Formula	Symmetry	Theory	Result
HgSrTl2Br6	R3, #146	r2SCAN+rVV10	strontium electric field gradient (V_zz) 2.13 ×10²¹ V/m²; Sr-site field-gradient asymmetry parameter 0.00; magnitude of e²qQ/h at the Sr site 15.7 MHz; maximum strontium nuclear quadrupole resonance (NQR) frequency 2.62 MHz
Ag3SF6	Cmc21, #36	r2SCAN+rVV10	light transmittance τ_v of a 10 nm layer 76 %; spectral width of the hyperbolic regime 1.27 eV; avg. Im ε_inter for λ from 800 to 2500 nm 0.00
Bi3AsTe3S3	R3m, #160	r2SCAN+rVV10	splitting of the top two valence bands 0.30 eV
W3Fe5Ca8O24	P-1, #2	r2SCAN+U	magnetization 0.35 T; spin polarisation at the Fermi level -100 %
Ga2Nb3Ti	Cmmm, #65	r2SCAN	λ at the reflectance dip 420 nm; reflectance at the dip minimum 51 %
C14H24Cu2O22	P-1, #2	r2SCAN+rVV10	opposite-spin valence band edge below the VBM 0.16 eV; energy separation between the spin-up and spin-down conduction band minima 2.60 eV
Tc2Br3F3	P2/c	HSE06	calculated E_g (direct) 2.54 eV
CoGa2Se4	P-3m1	r2SCAN+rVV10	volume 22.1 Å³/atom
Ga2Pt5La	Immm, #71	r2SCAN	modulus of elasticity in shear 58.7 GPa; E-modulus 158 GPa; Poisson's ratio (μ) 0.34; density 14.7 g/cm^3; B 165 GPa; universal elastic anisotropy index 0.39
FeRh2Pt	P4/mmm	r2SCAN	bulk modulus K 248 GPa
Ag2MgSe2O6	C2/m, #12	r2SCAN	mean Bader effective charge Q_B of Ag 0.68 e; mean Bader effective charge Q_B of Mg 1.78 e; mean Bader effective charge Q_B of Se 1.97 e; mean Bader effective charge Q_B of O -1.18 e
Gd2PuO6	Immm	r2SCAN+U	d_NN(Pu–O) 2.14 Å; d_NN(Gd–O) 2.32 Å